First-principles data

Y4GaSn (C2/c) by r²SCAN → formation energy -0.6 eV/atom
CsMnCr(CN)6 (F-43m) by r²SCAN → formation energy -0.1 eV/atom
Ca2Ni3AuGe4 (P-4m2) by r²SCAN → formation energy -0.5 eV/atom
Na2CeBiSe4 (P2/m) by r2SCAN+rVV10 → formation energy -1.4 eV/atom
YAgW2O8 (P-1) by r²SCAN → formation energy -2.4 eV/atom
ScZrPt6 (P4/mmm) by r²SCAN → formation energy -1.1 eV/atom
MnPtSb6 (C2/m) by r2SCAN+rVV10 → formation energy -0.2 eV/atom
Ni2Rh (Immm) by r²SCAN → formation energy 0.0 eV/atom
NaBi2NbO6 (P21/c) by r²SCAN → formation energy -2.0 eV/atom
RbNa2Tl3Cl6 (C2/m) by r2SCAN+rVV10 → formation energy -1.7 eV/atom
AgBi3 (Imm2) by r2SCAN+rVV10 → formation energy 0.2 eV/atom
C14H16AlNS2 (P-1) by r2SCAN+rVV10 → formation energy 0.0 eV/atom
K3Ag2NiF9 (P-3m1) by r2SCAN+U → formation energy -2.2 eV/atom
Rb4IBr2Cl (Imma) by r2SCAN+rVV10 → formation energy -2.0 eV/atom
LaRuRhAs2 (I-4m2) by r²SCAN → formation energy -0.9 eV/atom
Zr4PdZn (I422) by r²SCAN → formation energy -0.3 eV/atom